Task: estimate the r2SCAN (VASP, relaxed, k points: 4, spin orbit: False) result for the antimony impurity occupying silicon site 1 in plane 2, surrounded by 4 Si, at an amorphous Ti₀.₅₀Si₀.₅₀ contact on silicon (sample 1).
Answer: segregation energy E_seg from the bulk -0.65 eV, change in electron Schottky barrier height -0.037 eV and volume change on adding the dopant 10.5 Å³

Task: estimate the r2SCAN meta-GGA result for the Cu Σ27(115) grain boundary.
Answer: grain-boundary energy γ_GB 0.805 J/m², excess volume 0.174 angstrom and specific resistance AR 0.082 fΩ m²

Q: What does the mean of r2SCAN and BEEF-vdW give for oxygen on Pd(111) at +4% strain?
A: The adsorption energy of atomic oxygen at 1/4 monolayer coverage is -1.52 eV, the E_ads(O) from 1/4 to 1/2 ML is -0.92 eV, the perpendicular O–substrate stretch at θ = 1/4 ML is 390 cm-1 and the energy of interchanging the first and second layers of the O-covered surface is 0.00 eV per atom.

Q: What does HSE06 hybrid DFT give for Si hopping along Si¹⁺-Si²⁺-O at a Si(110)/SiO2 interface, model C (entry 38: Si-Si 2.36 Å, Si-O-Si 139°)?
A: The activation barrier E_a for the diffusion jump is 0.22 eV.